Simulation summary

* TiTa2Ru4Al, (110) film, about 9 Å thick: DFT (PBEsol) vacuum work function 4.6 eV
* AuCu₂In₄ [C2/m], (100) surface plane, 7.1 Å thin film: DFT-LDA (remark: doubtful: the k-mesh, or the interpolation on it, may be too coarse) vacuum work function 4.1 eV
* full-Heusler Rh₂NiSn, (110) surface plane, 4.3 Å thin film: DFT (PBEsol) vacuum work function 4.8 eV
* MnCo₄Ga₅ [P4/mmm], (110) surface plane, 5.9 Å thin film: DFT (r2SCAN) (remark: doubtful: the cell isn't fully relaxed) vacuum work function 4.6 eV
* La₂Ni₄P₃ [I4̄m2], (100) surface plane, 3.9 Å thin film: DFT (r2SCAN) vacuum work function 3.8 eV
* TaNb₂C₃ [P4/nmm], (100) surface plane, 9.4 Å thin film: r²SCAN+SOC vacuum work function 3.8 eV
* TaCrAlC, (10-10) film, approximately 8 Å thick, indexed in the ordered unit cell, with Ti on the outermost Al sites: HISS (remark: doubtful) vacuum work function 4.0 eV
* LaPdCuGa [R3m], (112̄0) surface plane, 6.5 Å thin film: DFT (r2SCAN) vacuum work function 3.5 eV
* CV2 [Pbcn], (110) surface, 10.6 Å film: HSEsol vacuum work function 3.0 eV
* Y₄AgIn [P4/mmm], (110) surface plane, 10.0 Å thin film: hybrid DFT (HSE06) vacuum work function 3.1 eV
* CuFeSb [P4/nmm], (100) surface plane, 3.8 Å thin film: DFT (PBEsol) vacuum work function 4.6 eV
* CrTaC2 [P4/mmm], (110) surface, 4.3 Å film: DFT-LDA (remark: doubtful) vacuum work function 4.2 eV
* Ti₂Al [P6₃/mmc], (101̄0) surface plane, 11.7 Å thin film: hybrid DFT (HSE06) vacuum work function 4.0 eV
* CaMgLa₂ [P4/mmm], (110) surface plane, 5.7 Å thin film: HSE03+SOC vacuum work function 3.1 eV
* SrAu₅Zn, (100) film, around 11 angstroms thick, outermost gold swapped out for platinum: DFT (PBEsol) vacuum work function 4.8 eV
* Nb₄B₂SnS [P6̄m2], (112̄0) surface plane, 8.2 Å thin film: DFT (r2SCAN) vacuum work function 4.0 eV
* Ti₂Ta, (10-11) film, around 9 angstroms thick, outermost titanium swapped out for zirconium: DFT (PBEsol) vacuum work function 4.4 eV
* TiPd₇ [I4/mmm], (100) surface plane, 9.7 Å thin film: hybrid DFT (HSE06) vacuum work function 4.8 eV
* Nb₈Ir [I4/mmm], (100) surface plane, 14.5 Å thin film: DFT (PBEsol) vacuum work function 3.8 eV
* Ta2Nb [P-3m1], (10-10) surface, 16.1 Å film: DFT (PBEsol) vacuum work function 4.0 eV
* VPd [P4/nmm], (100) surface plane, 4.6 Å thin film: DFT (PBEsol) vacuum work function 4.4 eV
* Hf₅Ru₄Ni [P4/mmm], (110) surface plane, 9.0 Å thin film: DFT (r2SCAN) vacuum work function 4.3 eV
* AuAgIn [I4mm], (110) surface plane, 6.7 Å thin film: DFT (r2SCAN) vacuum work function 4.3 eV
* Ti2SiAsTe2, sheet: DFT-LDA vacuum work function 4.9 eV
* NdRuAsO [P4/nmm], (100) surface plane, 4.0 Å thin film: PBEsol+SOC vacuum work function 4.2 eV
* Ni₆Cu₃Sn₂Sb [P3̄m1], (101̄0) surface plane, 3.6 Å thin film: optPBE-vdW vacuum work function 4.5 eV
* RhPt [R-3m], (10-11) surface, 4.7 Å film: hybrid DFT (HSE06) vacuum work function 5.5 eV
* Np₂Ni₂In [P4/mbm], (100) surface plane, 10.5 Å thin film: DFT (PBEsol) (remark: not the ground state) vacuum work function 3.2 eV
* TiCoNiZn [F-43m], (110) surface, 8.1 Å film: DFT (PBEsol) vacuum work function 4.5 eV
* YScSe₂ [R3m], (112̄0) surface plane, 5.7 Å thin film: DFT-LDA vacuum work function 3.5 eV
* HfNb₂Ga₂ [P4/mbm], (100) surface plane, 7.0 Å thin film: DFT (PBEsol) vacuum work function 4.1 eV
* Hf₂MnRh [Fm3̄m], (110) surface plane, 11.2 Å thin film: hybrid DFT (HSE06) (remark: doubtful) vacuum work function 4.1 eV